First-principles data

PBEsol predicts that a (110)-oriented MgScZnIn surface (F4̄3m) (16.8 Å thick film) has a surface energy of 0.97 J m-2.
PBEsol gives the (100) surface of BaGa4 (I4/mmm) (6.8 Å film) a surface energy of 0.81 J m-2.
HSE06 predicts that a (001)-oriented CuMoO₄-III surface (5.8 Å thick film) (remark: not the ground state) has a surface energy of 0.23 J m-2.
LDA gives a (001)-oriented Ti₂Rh₃ surface (I4/mmm) (7.5 Å thick film) (remark: doubtful: it includes the strain energy of another functional's geometry) a surface energy of 2.05 J m-2.
PBEsol gives a (101̄0)-oriented Zr₃FeAl₃Si₂ surface (P6̄2m) (22.8 Å thick film) a surface energy of 1.72 J m-2.
MS-PBEl predicts that a (110)-oriented FrInO₂ surface (I4̄2d) (20.2 Å thick film) (remark: doubtful: it includes the strain energy of another functional's geometry) has a surface energy of 0.56 J m-2.
PET-OMAD-S (machine-learned potential) predicts that a (101̄0)-oriented LaIr₂PdAl₄ surface (R3̄m) (3.7 Å thick film) has a surface energy of 1.66 J m-2.
MACE-MPA-0 (machine-learned potential) predicts that a (110)-oriented Heusler HfPd₂Sn surface (6.9 Å thick film) has a surface energy of 1.08 J m-2.
r2SCAN+D3(BJ)-ATM+SOC gives a (311)-oriented L12 Pt₃Sn surface (7.2 Å thick film) (remark: doubtful: it includes the strain energy of another functional's geometry) a surface energy of 1.87 J m-2.
LDA gives a (110)-oriented Pt₅Ni₄Cu surface (P4/mmm) (7.6 Å thick film) (remark: doubtful: it includes the strain energy of another functional's geometry) a surface energy of 2.83 J m-2.
SCAN+rVV10 predicts that the (001) surface of Pt2Cu (I4/mmm) (16.7 Å film) (remark: doubtful: it includes the strain energy of another functional's geometry) has a surface energy of 2.43 J m-2.
r2SCAN predicts that a (101̄0)-oriented BaSr₂Au₆ surface (P6/mmm) (14.2 Å thick film) has a surface energy of 0.79 J m-2.
EAM (force field) predicts that a (110)-oriented W₄Mo₅ surface (I4/mmm) (13.3 Å thick film) has a surface energy of 2.29 J m-2.
r2SCAN gives a (101̄0)-oriented Sc₄RhCu₂Ga surface (R3̄m) (6.6 Å thick film) a surface energy of 1.60 J m-2.
HSE06 predicts that the (100) surface of KSnH (Ama2) (7.0 Å film) has a surface energy of 0.27 J m-2.
PBEsol gives a (112̄0)-oriented MgBiO₃ surface (R3̄) (5.6 Å thick film) a surface energy of 0.59 J m-2.
HSE06 gives a (112̄0)-oriented SrMgGa₄ surface (P6̄m2) (11.0 Å thick film) (remark: doubtful: it includes the strain energy of another functional's geometry) a surface energy of 0.73 J m-2.
MACE-MPA-0 (machine-learned potential) gives a (010)-oriented LaCoC₂ surface (Cc) (5.4 Å thick film) a surface energy of 1.27 J m-2.
HISS predicts that the (001) surface of Hf2Zn3 (Cmcm) (4.2 Å film) (remark: doubtful: it includes the strain energy of another functional's geometry) has a surface energy of 1.68 J m-2.
HISS gives a (110)-oriented Ta₈Co surface (I4/mmm) (6.8 Å thick film) (remark: doubtful: it includes the strain energy of another functional's geometry) a surface energy of 3.03 J m-2.
HSE06 predicts that a (010)-oriented Y₂Ni₂Sn surface (Immm) (8.3 Å thick film) (remark: doubtful: it includes the strain energy of another functional's geometry) has a surface energy of 1.29 J m-2.
LDA predicts that a (010)-oriented MgZn₃SSe₃ surface (Cm) (10.0 Å thick film) (remark: doubtful: it includes the strain energy of another functional's geometry) has a surface energy of 0.57 J m-2.
LDA predicts that a (112̄0)-oriented ScCuIn surface (P6₃/mmc) (9.0 Å thick film) (remark: doubtful: it includes the strain energy of another functional's geometry) has a surface energy of 1.61 J m-2.
HSE06 predicts that a (101)-oriented Cs₂TeI₄ surface (I4/mmm) (12.9 Å thick film) has a surface energy of 0.05 J m-2.
PET-MAD-S 1.6 (machine-learned potential) gives a (101̄0)-oriented HfTaN₂ surface (P3̄m1) (10.3 Å thick film) a surface energy of 0.70 J m-2.
PBEsol predicts that a (101)-oriented La₂NiGa₁₀ surface (I4/mmm) (12.7 Å thick film) has a surface energy of 1.00 J m-2.
PBEsol predicts that a (112̄0)-oriented Ti₄GaC₂Se surface (P6̄m2) (6.3 Å thick film) has a surface energy of 2.31 J m-2.
MACE-MPA-0 (machine-learned potential) gives a (110)-oriented HfMoN surface (P4/nmm) (9.0 Å thick film) a surface energy of 2.00 J m-2.
PBEsol gives the (100) surface of Ta3Ge2 (P4/mbm) (6.8 Å film) a surface energy of 2.36 J m-2.
optB88-vdW predicts that a (110)-oriented CaYPt₂ surface (Fm3̄m) (7.3 Å thick film) (remark: doubtful: it includes the strain energy of another functional's geometry) has a surface energy of 1.21 J m-2.
MACE-MPA-0 (machine-learned potential) predicts that the (010) surface of Ba5Ca (Amm2) (8.5 Å film) (remark: doubtful: the cells may differ in a second way, such as a distortion that only some of them made, so their differences needn't come from the stated change) has a surface energy of 0.28 J m-2.
HSE06 gives a (001)-oriented LaCrF₆ surface (Fm3̄m) (12.6 Å thick film) a surface energy of 0.56 J m-2.